We ran DFT-PBE on a two-dimensional (2D) nanosheet of tungsten telluride (WTe₂) and found that its near-Fermi-level density of states (DOS, window half-width ≈ 0.4 eV) is 0.222 states/eV per atom.
When Sn₆Zr₂AsTe₁₅ in R3m is calculated with DFT-PBEsol, the near-Fermi-level density of states (DOS, window half-width ≈ 0.4 eV) is 0.582 states/eV per atom.
We ran revPBE on a neutral Si antisite on the Ge site (SiGe) (site 1 of 3) in Si₂CGe in P3m1 (simulation box of 36 atoms) and found that its near-Fermi-level density of states (DOS, window half-width ≈ 0.4 eV) is 0.184 states/eV per atom.
When As incorporated on the Sb sublattice (AsSb) in pyrite-type gold diantimonide (sublattice concentration 1/16) is calculated with DFT-PBE, the near-Fermi-level density of states (DOS, window half-width ≈ 0.4 eV) is 0.426 states/eV per atom.
We ran DFT-PBE on Zr₂HfCN₂ in P3m1 and found that its near-Fermi-level density of states (DOS, window half-width ≈ 0.4 eV) is 0.299 states/eV per atom.
When Ge₂PbC₃ in P3m1 is calculated with LAK, the near-Fermi-level density of states (DOS, window half-width ≈ 0.4 eV) is 0.129 states/eV per atom.
When a neutral missing Ti atom (VTi) (site 2 of 2) in MoTi₄N₅ in C2/m (simulation box of 30 atoms) is calculated with DFT-r2SCAN, the near-Fermi-level density of states (DOS, window half-width ≈ 0.4 eV) is 0.326 states/eV per atom.
We ran DFT-PBEsol on LaCo3NiZn in P-6m2 (remark: doubtful) and found that its near-Fermi-level density of states (DOS, window half-width ≈ 0.4 eV) is 1.053 states/eV per atom.